First-principles data

[PBEsol] Fe3Co (space group Cmmm, orthorhombic), uniaxial strain ε = +1.6% along [100]: longest center-to-vertex distance in the Fe coordination polyhedron = 2.438 Å, mean lateral strain ε_lat = -0.546 %
[PBE] Na4Fe3ZnAs4 (space group Pmm2, orthorhombic), uniaxial strain ε = +1% along [100]: longest center-to-vertex distance in the Fe coordination polyhedron = 2.900 Å, mean lateral strain ε_lat = -0.320 %
[PBE] CoFe (space group Amm2), -1.5% uniaxial strain along [001]: longest center-to-vertex distance in the Fe coordination polyhedron = 2.466 Å, mean lateral strain ε_lat = 0.444 %
[PBEsol] MnFeNi2 (space group Pmmm, orthorhombic): longest center-to-vertex distance in the Fe coordination polyhedron = 2.479 Å
[PBE] MnFe2Pd2Ni7 (space group Pmm2, orthorhombic), uniaxial strain ε = +0.8% along [010]: longest center-to-vertex distance in the Fe coordination polyhedron = 2.623 Å, mean lateral strain ε_lat = -0.280 %
[r2SCAN] Fe3NiB2 (space group Cmcm, orthorhombic), (001) plane strained biaxially by -2%: longest center-to-vertex distance in the Fe coordination polyhedron = 2.719 Å, (001) out-of-plane strain = 1.774 %
[PBE] Fe3PtNi2 (space group C2/m, monoclinic), (001) plane strained biaxially by +2%: longest center-to-vertex distance in the Fe coordination polyhedron = 2.658 Å, (001) out-of-plane strain = -2.035 %
[PBE] MnFe4Co2 (space group Fmm2), -0.8% biaxial strain in the (001) plane: longest center-to-vertex distance in the Fe coordination polyhedron = 2.468 Å, (001) out-of-plane strain = 0.531 %
[PBEsol] FeCoB2 (space group P21/m, monoclinic), (010) plane strained biaxially by +2.4%: longest center-to-vertex distance in the Fe coordination polyhedron = 2.146 Å, (010) out-of-plane strain = -2.468 %
[PBE] MnFePt (space group Fmm2, orthorhombic), uniaxial strain ε = -3% along [001]: longest center-to-vertex distance in the Fe coordination polyhedron = 2.727 Å, mean lateral strain ε_lat = 1.195 %
[PBEsol] Fe3Co7 (space group Amm2, orthorhombic), (001) plane strained biaxially by +1%: longest center-to-vertex distance in the Fe coordination polyhedron = 2.500 Å, (001) out-of-plane strain = -0.893 %
[PBEsol] Fe2PtNi (space group Cmmm): longest center-to-vertex distance in the Fe coordination polyhedron = 2.608 Å
[PBEsol] Fe2CoNi (space group Pmma, orthorhombic), (010) plane strained biaxially by +1%: longest center-to-vertex distance in the Fe coordination polyhedron = 2.523 Å, (010) out-of-plane strain = -1.321 %
[PBE] FeCoNi (space group Imm2): longest center-to-vertex distance in the Fe coordination polyhedron = 2.523 Å
[PBEsol] FeCo3 (space group Cmmm, orthorhombic), uniaxial strain ε = +1.5% along [001]: longest center-to-vertex distance in the Fe coordination polyhedron = 2.518 Å, mean lateral strain ε_lat = -0.454 %
[PBE] MnFe2Co2Ni7 (space group Pmmm, orthorhombic): longest center-to-vertex distance in the Fe coordination polyhedron = 2.530 Å
[PBE] FeCo2Ni (space group Cmmm, orthorhombic), (001) plane strained biaxially by -1%: longest center-to-vertex distance in the Fe coordination polyhedron = 2.510 Å, (001) out-of-plane strain = 0.878 %
[rVV10] orthorhombic iron monoselenide (space group Cmme, orthorhombic), (001) plane strained biaxially by +1.5%: longest center-to-vertex distance in the Fe coordination polyhedron = 2.685 Å, (001) out-of-plane strain = -1.131 %
[PBEsol] FeB (iron monoboride) (space group Pnma, orthorhombic), (010) plane strained biaxially by +2%: longest center-to-vertex distance in the Fe coordination polyhedron = 2.167 Å, (010) out-of-plane strain = -2.079 %
[PBE] FeCo7 (space group Fmmm, orthorhombic), (010) plane strained biaxially by -1%: longest center-to-vertex distance in the Fe coordination polyhedron = 2.508 Å, (010) out-of-plane strain = 1.244 %
[PBEsol] MnFe3Co4 (space group Cm), +1.6% biaxial strain in the (001) plane: longest center-to-vertex distance in the Fe coordination polyhedron = 2.477 Å, (001) out-of-plane strain = -1.197 %
[PBE] Fe7NiB4 (space group Amm2), at 2.5 GPa: longest center-to-vertex distance in the Fe coordination polyhedron = 2.694 Å, dilatation ΔV/V = -1.065 %
[PBEsol] Fe3C (triiron carbide) (space group Pnma, orthorhombic): longest center-to-vertex distance in the Fe coordination polyhedron = 1.974 Å
[PBE] FeCoB (space group Amm2, orthorhombic), uniaxial strain ε = -1.5% along [100]: longest center-to-vertex distance in the Fe coordination polyhedron = 2.723 Å, mean lateral strain ε_lat = 0.496 %